Simulation summary

initially bare Si(100), with buckled dimers (p(2×2)), then modified (added Cl: 5.1 per nm²), recoil ejection of SiCl from the surface, kick along the outward normal to the group SiCl as a whole, which has 3 Si-Si bonds to the surface and whose Si lies 1.94 Å below the highest atom, 1.18 nm² cell at 0 K, one trajectory after a recoil of 9.406 eV by r2SCAN molecular dynamics => kinetic energy of SiCl along the surface normal at t = 9.77 fs 8.44 eV, kinetic energy of SiCl along the surface normal at t = 20.33 fs 6.35 eV, kinetic energy of SiCl along the surface normal at t = 34.08 fs 3.98 eV, kinetic energy of SiCl along the surface normal at t = 48.19 fs 2.84 eV, kinetic energy of SiCl along the surface normal at t = 69.14 fs 1.91 eV, kinetic energy of SiCl along the surface normal at t = 91.56 fs 1.26 eV